Calculated properties

The reaction O-H* + Ru(tmm)(CO)3 → O-Ru(CO)3(tmm·H)* (Ru(tmm)(CO)3 = tricarbonyl(trimethylenemethane)ruthenium) at a full inhibitor layer of 1,3-dimethylimidazol-2-ylidene (bound by IMe + H* → C5H9N2*; 0.7 per nm²) on amorphous SiO$_{2}$ surface bearing 4.1 OH groups per nm² (1.45 nm² cell, gas at 10 Pa) was studied in transition-state theory on r²SCAN+rVV10 (remark: not checked against measurements; one patch of a glass that a learned potential made; the slab has a lower form; with estimated vibrations), where its Arrhenius activation energy of the reaction from the adsorbed state at 250 °C equals 1.16 eV, its log10 A (s⁻¹), reaction from the adsorbed state, 250 °C equals 12.0, its log10 of the first-order rate constant for reaction of the adsorbed species, in s⁻¹, at 250 °C equals 0.8, its base-10 logarithm of the reverse rate coefficient in s⁻¹ at 250 °C equals 3.4 and its base-10 logarithm of the per-site forward rate in s⁻¹ at 250 °C, assuming no reverse reaction equals -6.8.